Simulation summary

| Crystal | Symmetry | System | Theory | Remark | Result |
|---|---|---|---|---|---|
| Mg₂Si₂PSbAs₂ | C2, No. 5 | under biaxial strain of -1.5% in the (001) plane | r2SCAN meta-GGA | - | elastic strain energy 3.881 meV per atom; mean in-plane stress σ_∥ (positive = tensile) -1.725 GPa |
| In₃BO₃ | P6₃/m, No. 176 | - | DFT (PBEsol) | - | formation enthalpy -1.4 eV per atom |
| Cs₂TaNbO₆ | R3m, No. 160 | - | DFT-LDA | - | cell volume per atom 14 A^3/atom |
| AlIn₂Te₂S₂ | Cm, No. 8 | - | PET-OMAD-S (machine-learned potential) | without LO-TO splitting | maximum zone-center phonon frequency (no LO-TO splitting) 302 cm^-1 |
| Hf₄TaW₃Si₄ | I4̄2m, No. 121 | (001) in-plane biaxial strain of -2.25%, no out-of-plane cell relaxation | DFT (PBEsol) | - | mean nearest-neighbour distance 2.628 Å; shortest Hf–neighbor distance in the first coordination shell 2.672 Å; longest Hf bond length in the first coordination shell 2.687 Å |
| Y₃SeS₂F₃ | R32, No. 155 | - | r2SCAN meta-GGA | - | average ε_∞ 5.478; isotropically averaged refractive index n(λ → ∞) 2.341; birefringence Δn (n_e − n_o) 0.038 |
| RaCaBr4 | C2/m | - | SG4 | - | average ε_∞ 3.432; isotropically averaged refractive index n(λ → ∞) 1.853 |
| KGaO₂ (potassium metagallate) | I4̄2d, No. 122 | - | DFT (PBEsol) | - | softest optical mode frequency at q = 0 (negative if unstable) 101.1 cm^-1; average ε_∞ 3.184; isotropically averaged refractive index n(λ → ∞) 1.784; birefringence Δn (n_e − n_o) -0.024 |
| CoAuSn4 | P4/mmm | - | DFT (PBEsol) | - | formation enthalpy -0.1 eV per atom |
| MgTiPtCu | F4̄3m, No. 216 | - | WC | - | electronic DOS in a window of about ±0.2 eV centered on the Fermi energy 0.809 states/eV per atom; Fermi-surface average of v_F 3.102 10⁵ m/s |
| TaNb₂ | Cmmm, No. 65 | - | HSE06 hybrid DFT | doubtful: it includes the strain energy of another functional's geometry | formation enthalpy 0.0 eV per atom |
| MgAlBF₈ | Cm, No. 8 | - | vdW-DF2 | - | cell volume per atom 13 A^3/atom |
| Ba2Se3S | P1 | - | optB88-vdW | - | hole effective mass m_h* harmonically averaged over directions 1.179 m_0 |
| IrNi5 | Cmmm | - | r²SCAN+rVV10 | - | net magnetization 0.8 μB/atom |
| MgZn3Te4 | P-4m2 | - | PET-OMAD-S+D3(BJ) (machine-learned potential) | - | softest optical mode frequency at q = 0 (negative if unstable) 39.64 cm^-1 |
| Mg2ScAl | P4/mmm | - | HSE06 hybrid DFT | - | cell volume per atom 21 A^3/atom |
| Mg₂Cd₄SeTe₅ | P3m1, No. 156 | - | r2SCAN meta-GGA | - | hole effective mass m_h* harmonically averaged over directions 0.315 m_0 |
| MgZn₂Cl₆ | C2/m, No. 12 | - | HSE06+D3(BJ) | - | calculated band gap E_g 6.0 eV |
| Ti4Al3 | P6/mmm | +3% shear strain between [1-100] and [0001] | DFT (PBEsol) | - | electronic DOS in a window of about ±0.2 eV centered on the Fermi energy 0.599 states/eV per atom; elastic strain energy 4.102 meV per atom; shear stress 2.732 GPa |
| KTaSe2 | P-6m2 | - | PET-OMat-S+D3(BJ) (machine-learned potential) | - | softest optical mode frequency at q = 0 (negative if unstable) 110.2 cm^-1; mean phonon thermal conductivity κ_ph at a temperature of 300 K 6.194 W/(m K); in-plane (⊥ c) lattice thermal conductivity at 300 K 7.278 W/(m K); lattice contribution to the c-axis thermal conductivity at 300 K 4.028 W/(m K); Tr(κ_L)/3 at 300 K with zero isotopic mass variance 6.308 W/(m K) |
| InGaBP₃ | P3m1, No. 156 | under uniaxial strain of -1% in the [0001] direction | AM05 | - | cell volume per atom 19 A^3/atom |
| IrCuAl2 | Fm-3m | - | PET-OMat-S (machine-learned potential) | - | softest optical mode frequency at q = 0 (negative if unstable) 116.6 cm^-1 |
| beta-wolfram | - | - | HISS | - | electronic DOS in a window of about ±0.4 eV centered on the Fermi energy 0.237 states/eV per atom |
| La₃P₂Se | C2/m, No. 12 | - | BEEF-vdW | - | cell volume per atom 28 A^3/atom |
| MgCu₅ | P6̄2m, No. 189 | - | WC | - | electronic DOS in a window of about ±0.2 eV centered on the Fermi energy 0.301 states/eV per atom |
| SrAu₅ | F4̄3m, No. 216 | - | r2SCAN meta-GGA | - | formation enthalpy -0.5 eV per atom |
| double perovskite barium indium tantalate | - | - | HSE06+BSE | - | E_B of the lowest-lying direct exciton 0.976 eV; first bright exciton energy E_X 5.419 eV; refractive index at 589 nm including excitonic effects 2.200 |
| Ge₂Pb₅C | Pmm2, No. 25 | - | HSE06 hybrid DFT | doubtful: it relaxed to a cell whose proportions differ from the given one's by over 8% | elastic Debye temperature θ_D 131.4 K |
| Na₂CdSiS₂Se₂ | Fmm2, No. 42 | - | r2SCAN meta-GGA | doubtful | hole effective mass m_h* harmonically averaged over directions 1.021 m_0 |
| TePI | P3m1, No. 156 | - | r²SCAN+D3(BJ) | doubtful | electron effective mass m* 0.23 m_0 |
| In₃AlN₂As₂ | R3m, No. 160 | - | DFT-LDA | - | calculated band gap E_g 0.0 eV |
| TiAgAu | I4mm | - | HSE06 hybrid DFT | - | formation enthalpy -0.2 eV per atom |